| Formula | Theory | Remark | Result |
|---|---|---|---|
| the reaction CH3CH2CH2* → CH3CHCH2* + H* on Al-terminated γ-TiAl(110) | harmonic transition-state theory on optB88-vdW//rev-vdW-DF2 | the same calculation in rev-vdW-DF2 missed its lab check on barriers | 200 °C forward rate constant, log10(k/s⁻¹) 3.8; 300 °C forward rate constant, log10(k/s⁻¹) 5.3; 400 °C forward rate constant, log10(k/s⁻¹) 6.4; log10(k_rev/s⁻¹) at 300 °C, per site at unit coverages 4.2 |
| reaction Ti(CH3CH(CH3)O)3(NH3)* → Ti(CH3CH(CH3)OH)(CH3CH(CH3)O)2(NH2)* on N/Ti-terminated TiN(100) | harmonic transition-state theory on rev-vdW-DF2 | this method missed its lab check on barriers | 200 °C forward rate constant, log10(k/s⁻¹) 4.6; 300 °C forward rate constant, log10(k/s⁻¹) 6.0; 400 °C forward rate constant, log10(k/s⁻¹) 7.0; log10(k_rev/s⁻¹) at 300 °C 10.3 |